First-principles data

GePtS2Se2, Sb substituting for Se in a sheet, 1 in 12; PBEsol (remark: doubtful); work function: 5.65 eV
AlAg(11-20) surface [R-3m], film thickness 13.3 Å; PBE; work function: 4.32 eV
CoFe [Imma], (001) surface, 16.1 Å film; PBE; work function: 4.87 eV
fluorite-type CoSi2 [Fm-3m], (111) surface, 15.4 Å film; PBE; work function: 5.11 eV; vs measured: CoSi2 (Fm-3m): work function 4.4 eV
Sc3InN4 [C2/m], (010) surface, 4.9 Å film; PBE; work function: 3.93 eV
CoIrGeSi(1 0 0) surface [P2<sub>1</sub>], film thickness 9.3 Å; LDA; work function: 4.71 eV
Ru2GeSi [P4/mmm], (110) surface, 8.3 Å film; PBE; work function: 4.82 eV
rutile WO2 [P42/mnm], (001) surface, 5.3 Å film; PBEsol; work function: 3.85 eV; vs measured: WO2 (P21/c): work function 4.95 eV
GaInS<sub>3</sub>(0 0 1) surface [C2/m], film thickness 21.0 Å; PBEsol; work function: 5.62 eV
InSc<sub>5</sub>N<sub>6</sub>(0 1 0) surface [C2/m], film thickness 4.8 Å; PBE; work function: 3.47 eV
molybdenum(IV) telluride, two-dimensional structure; PBE; work function: 4.42 eV
NbTa<sub>2</sub>N<sub>3</sub>(10-10) surface [P-62c], film thickness 9.1 Å; r2SCAN; work function: 4.57 eV
CuNi, (11-20) thin film, ~7 Å slab cut parallel to {110} of the cubic parent structure, with Ag occupying the outermost Cu sites; r2SCAN (remark: doubtful); work function: 4.21 eV
monoclinic tungsten diphosphide(1 1 0) surface, film thickness 5.8 Å; LDA; work function: 4.99 eV
NiTiSi<sub>4</sub>(11-20) surface [R-3m], film thickness 3.6 Å; vdW-DF-cx; work function: 4.15 eV
ZrHfN<sub>2</sub>(1 1 0) surface [P4/mmm], film thickness 9.1 Å; PBEsol; work function: 2.23 eV